Within r²SCAN with HSE06 band edges, 10H-SiC (space group P3m1) is found to have a p-type doping limit above the VBM of -0.54 eV and an EC − EF at the n-type dopability limit of -1.46 eV.

Within r²SCAN+rVV10 with HSE06 band edges, Ge4 Se9 (space group Pca2_1, orthorhombic) (remark: only lower bounds) is found to have a p-type doping limit above the VBM of 0.09 eV and an EC − EF at the n-type dopability limit of 0.16 eV.

Within r²SCAN with HSE06 band edges, Bi2 O2 Se3 Sr2 (space group C2/m, monoclinic) is found to have a p-type doping limit above the VBM of -0.08 eV and an EC − EF at the n-type dopability limit of 0.17 eV.

Within r²SCAN with HSE06 band edges, Be1 Cu2 S4 Sn1 (space group I-42m, tetragonal) is found to have a p-type doping limit above the VBM of -0.01 eV and an EC − EF at the n-type dopability limit of 0.40 eV.